Computed values

Formula, Space group, Case, Theory, Result, expt.
BaSrMg₄, P6₃mc, -, DFT-r2SCAN, hyperbolic bandwidth 0.00 eV; CIELAB chroma C*_ab 7; perceptual lightness L* 83; a* 7; CIELAB b* 2; lowest of the three principal plasma energies 2.44 eV, -
CaCd₃Ge₄P₈, P4̄, -, "r2SCAN, at 300 K with vibrations", V(300 K) from r2SCAN with phonon contributions 23.34 A^3/atom, -
K2NaInP2, Ibam, -, r2SCAN+rVV10, D_calc 2.86 g/cm^3; energy above the convex hull of competing phases -54 meV atom⁻¹; cohesive energy 2.70 eV atom⁻¹, "K2NaInP2 (phase not stated): density = 2.813 g/cm³ (orthorhombic, X-ray density)"
Dy₃Sc₂S₆, C2/m, -, DFT-r2SCAN, heat of formation -2.31 eV atom⁻¹, -
SrNi2As2, I4/mmm, "wavelength: 633, thickness: 10", DFT-PBEsol, reflectance difference between polarizations at 633 nm 24 points; spectrally averaged (400–700 nm) volume-normalised absorption of a small nanosphere in water 23.9 μm² per μm³; spectrally averaged (700–1350 nm) volume-normalised absorption of a small nanosphere in water 7.0 μm² per μm³; mean imaginary relative permittivity ε″ due to interband transitions in the 800–2500 nm range 20.9, -
MgPb₂As₂, P3̄m1, -, r2SCAN+rVV10, D_calc 7.40 g/cm^3; energy above the convex hull of competing phases 48 meV atom⁻¹; cohesive energy 3.11 eV atom⁻¹; density of states at the Fermi energy 0.15 per eV per atom, -
RbBiMo₂O₈, Pccm, -, r2SCAN+rVV10, energy above the convex hull of competing phases 10 meV atom⁻¹, -
MoSBr, F4̄3m, -, DFT-r2SCAN, V/N 21.0 A^3/atom, -
MoH₂, P6₃mc, -, DFT-r2SCAN, D_calc 7.82 g/cm^3; energy above the convex hull of competing phases 61 meV atom⁻¹; density of states at the Fermi energy 0.27 per eV per atom, -
TiZnAl₂, P4/mmm, -, DFT-PBEsol, phonon-limited electrical resistivity at room temperature in the lowest-resistivity direction 5.87 μΩ-cm; maximum-to-minimum directional resistivity ratio 1.24; phonon-limited electrical resistivity at 77 K from the Ziman formula 0.55 μΩ-cm; temperature coefficient of resistivity (TCR) due to electron-phonon scattering at room temperature 0.408 % per K; τ_Drude(300 K) 28.6 fs; PBEsol plasma energy 5.04 eV, -
LaBiS₂Cl₂, Pmn2₁, -, DFT-r2SCAN, V/N 27.0 A^3/atom, -
ScGeSb, P4/nmm, -, DFT-r2SCAN, V/N 21.4 A^3/atom, -